DFT results

TiN(111) with a full O layer on the sites of the next N layer and one third of the O terminated by H, versus amorphous SiO2 (4.1 OH/nm²), initial uptake of tricarbonyl(trimethylenemethane)ruthenium after the inhibitor butylphosphonic acid (100 Pa; a layer with a one-molecule gap in each cell wherever it stays), precursor partial pressure 10 Pa
functional: transition-state theory on r²SCAN+rVV10 (no better than guessing on published processes)
remark: this method missed its lab check on sticking probabilities; first steps on ideal surfaces, not a film's selectivity; one patch of a glass that a learned potential made; the reference surface relaxed to a lower form; the slab has a lower form; this approach missed its lab check on selectivity; uptake on SiO2 may be too high; uptake on oxidised TiN is rough
base-10 logarithm of the oxidized-TiN-to-SiO2 uptake rate ratio at 150 °C: 3.4
base-10 logarithm of the oxidized-TiN-to-SiO2 uptake rate ratio at 250 °C: 2.9